Calculations on the reaction O-H* + SiH2I2 → O-SiH2I* + HI (first ligand exchange) on amorphous InGaZnO4 with 6.9 OH per nm² (1.16 nm² cell) with HSE06-D3(BJ)//r²SCAN+rVV10 (remark: one patch of a glass that a learned potential made) yield a theoretical thin-slab band gap including surface states before the reaction of 3.01 eV, a highest occupied level of the slab relative to the vacuum level before the reaction of -6.69 eV, a lowest unoccupied energy level of the starting slab with respect to vacuum of -3.68 eV, a theoretical thin-slab band gap with surface states for the product surface after any gaseous product has desorbed of 2.94 eV, a slab HOMO energy vs. vacuum after reaction (any gas-phase product removed) of -6.89 eV and an E_LUMO of the reacted slab vs. vacuum (any gas-phase product removed) of -3.95 eV.
With r²SCAN ΔSCF on r²SCAN+rVV10 geometries, we obtain for a C atom (in C3H7O2V; bonded to 3 H and C; one of 2 alike) of the adsorbed product of the step O-VO(OiPr)2* + H → O-VO(OiPr)* + iPrOH (earlier: VO(OiPr)3 binds at O-H and loses OiPr as iPrOH) on α-cristobalite SiO₂(101) surface with 4.9 single silanol groups per nm² (adsorbate coverage of 0.61 per nm²) (remark: not checked against measurements; the product may have lower forms) a core-level C 1s binding-energy shift (relative to C bonded to 3 H and C in gaseous VO(OiPr)3) of -0.37 eV, an initial-state part of the C 1s shift (relative to C bonded to 3 H and C in gaseous VO(OiPr)3) of 0.02 eV and a final-state (screening) part of the C 1s shift (relative to C bonded to 3 H and C in gaseous VO(OiPr)3) of -0.39 eV.
Calculations on an In atom (bonded to 6 O; 3.15 Å from the defect) at interstitial H (charge +1; as a hydroxyl; nearest metals Zn at 2.2 Å, Zn at 2.5 Å, In at 2.6 Å, In at 2.6 Å and In at 2.8 Å) in amorphous indium zinc oxide with an atomic In:Zn ratio of 1:2 with LAK on r²SCAN geometries (remark: such values missed their lab check, which had only other elements; a learned potential made the glass) yield a ¹¹⁵In nuclear quadrupole coupling constant (C_Q) of 126 MHz.
Calculations on InGaZnO₄ in the R3m structure with 11.1% Pb occupancy of the Zn positions (dopant density 1.4×10²¹ cm⁻³) (host crystal with unmixed Ga and Zn layers at its undoped r2SCAN lattice constants, regularly spaced neutral dopants, without spin-orbit effects) with LAK on r²SCAN geometries (remark: not checked against measurements; the conduction band edge is ill-defined) yield a conduction band edge shift ΔEc on doping (lowest split level) of -1.121 eV, a spectral weight of the lowest level of the split conduction band edge of 39 %, a change in energy on doping of the second-lowest level arising from the conduction band edge splitting of 0.541 eV and a Bloch spectral weight of the next-to-lowest level of the split CB edge of 59 %.
Calculations on an unsupported 6-cation-layer ZrO₂ (100) slab cleaved from the centrosymmetric orthorhombic Pbcn phase (indexed with a = 5.0 Å, b = 5.6 Å, c = 5.2 Å, coverage of 1 HF per 29 Å² on each surface) with LDA on r²SCAN+rVV10 geometries (remark: not checked against measurements; the Pbcn crystal isn't quite a minimum; sensitive to the arrangement of H) yield an abs(E_vac(top face) − E_vac(bottom face)) of 0.00 eV.
Calculations on the reactant complex of the gas-phase ligand exchange NbCp(CO)4 + AlCl3 → NbCl(CO)4 + AlCpCl2 (singlet state) with ωB97M-V//ωB97X-D3(BJ) (remark: not checked against measurements) yield a H − H(separated reactants) at 298 K of -75.5 kJ mol⁻¹.
With r²SCAN on HSE06 geometries, we obtain for Hᵢ-Ti_Al in 2H-aluminium nitride (charge +1, spin 1/2, about Cs symmetry, nucleus: Ti with 4 N at 1.94 to 2.14 Å, part of the defect and with the most spin) (remark: not checked against measurements; this charge is never the stable one) a CQ(⁴⁷Ti) of -28.1 MHz.
With PW6B95-D3(BJ)//ωB97X-D3(BJ), we obtain for the gas-phase abstraction Ni(tmeda)Cl2 + O → Ni(CH3N(CH2)CH2CH2N(CH3)CH3)Cl2 + OH (tmeda: tetramethylethylenediamine) (remark: the same calculation in ωB97M-V missed its lab check on transition metals' reaction enthalpies; spin-contaminated) a H(products) − H(reactants) at 298 K of -91.0 kJ mol⁻¹.
Calculations on an N atom (in H3N2; bonded to 2 H and N, and to W of the surface) of the adsorbed product of the step N2H4 → NHNH2* + H* (N2H4 dissociates at a bond to H) on W(110) slab with a p(2×1) array of O adatoms in threefold-coordinated hollows (½ monolayer) (adsorbate coverage of 0.88 per nm²) with r²SCAN on r²SCAN+rVV10 geometries (remark: the product may have lower forms) yield a Bader charge on N in the ground state of -0.87 e, a Bader charge on core-ionised N, counting the hole's positive charge of -0.98 e and a gain in QTAIM electron population of the adsorbate due to the core hole (exaggerates the charge transfer) of 0.51.
With HSE06 ΔSCF on r²SCAN+rVV10 geometries, we obtain for a Ga atom (in C2H6Ga; bonded to 2 C, and to As of the surface) of reacted GaMe3 (split into C2H6Ga (on As) and CH3 (on Ga)) on bare In₀.₅Ga₀.₅As(110) surface (adsorbate coverage of 0.69 per nm²) (remark: its lab check passed, but had no case like this; the alloy is an ordered stand-in; its calibration, in a metal, may not carry over; other products may be lower) a Ga 2p3/2 core ionization energy (relative to the vacuum level of the surface with no adsorbate, calibrated using one experimental peak) of 1122.31 eV.
With HSE06, we obtain for N_B-Al_B in hexagonal boron nitride (at the measured lattice, charge +1, spin 1/2, about C1 symmetry, nucleus: N with 1 N at 1.34 Å, 1 B at 1.46 Å and 1 Al at 1.80 Å, 1.34 Å from the atom with the most spin) an a_iso(¹⁴N) of 4.11 MHz, a ¹⁴N dipolar HFCC A_dip (A∥ = A_iso + 2A_dip) of 8.18 MHz, a ¹⁴N quadrupole coupling constant e²qQ/h of 5.42 MHz, a η of 0.46, a net spin within the atom's Voronoi cell of 0.146 electrons and an integrated s spin density inside the atomic PAW sphere of 0.003 electrons.
Calculations on a Zr atom (bonded to 1 N at 2.02 Å and 7 O at 2.12 to 2.54 Å; bonded to the added N; 1.4 Å into the orthorhombic Hf0.5Zr0.5O2 from the interface) at an O vacancy with added N (charge +1; 0.6 Å into the orthorhombic Hf0.5Zr0.5O2 from the interface) in a stack of orthorhombic Hf0.5Zr0.5O2(100) on amorphous SiO2 with r²SCAN ΔSCF on HSE06 geometries (remark: atoms' shifts narrowly missed their lab check; one small model of the interface; the alloy is an ordered stand-in; includes a wider rearrangement of the stack) yield a Zr 3d core-level binding energy shift, referenced to the mean line inside orthorhombic Hf₀.₅Zr₀.₅O₂ without the defect of -0.28 eV.
Calculations on *CH₃OH → *CH₃O + *H on PF₃*-precovered Ru(0001), 2.9 PF₃* nm⁻² (supercell area of 1.02 nm²) with r²SCAN+rVV10//rev-vdW-DF2 (remark: the same calculation in rev-vdW-DF2 missed its lab check on clean surfaces' barriers; any barrier to entering the layer is left out) yield a transition-state energy referenced to the vapor-phase reactant of -0.11 eV.
Calculations on the gas-phase reaction W(OH)₃Cl₂ + H₂O → W(OH)₄Cl + HCl with transition-state theory with Eckart tunneling on PBE0-D3(BJ)//ωB97X-D3(BJ) (remark: the same calculation in ωB97M-V missed its lab check on rates; a structure keeps a stray imaginary mode; strong spin-orbit coupling is left out) yield a log10(k∞/cm³ molecule⁻¹ s⁻¹) at 100 °C of -15.6, a log10(k∞/cm³ molecule⁻¹ s⁻¹) at 200 °C of -15.1, a log10(k∞/cm³ molecule⁻¹ s⁻¹) at 300 °C of -14.8 and a log10(k∞/cm³ molecule⁻¹ s⁻¹) at 400 °C of -14.5.
With LDA, we obtain for bilayer α-In₂Se₃-type In₂S₃ with both fourfold sides at the interface, sliding from AcBbA BcCaB to AcBbA CaAbC stacking (biaxial strain of -4%, stacking sequence read from the bottom up, capital letters denote anions) (remark: not checked against measurements; a layer's own planes slip at some shifts, so it may keep its form only by symmetry) a Frenkel-Kontorova shear soliton energy of 0.657 eV/nm, a tensile domain wall energy γDW from the Frenkel-Kontorova model of 1.242 eV/nm and a domain wall width w_tensile (FK model) of 7.58 nm.
With r²SCAN+rVV10, we obtain for the reaction SiHCl2* → SiHCl* + Cl* (decomposition of an adsorbed fragment; the group's Cl moves to a surface Ge atom that is three or more bonds from its site, and its Si atom bonds to a surface Ge atom that is two bonds from its site) at the two atoms of one dimer (Ge-SiHCl2 and Ge-H) on otherwise bare Si(001)-2×1 with a single-atomic-layer Ge termination (2.36 nm² supercell) (remark: not checked against measurements; the reference surface relaxed to a lower form) an energy of reaction of 0.36 eV and a ΔE to the best-site product found of -0.03 eV.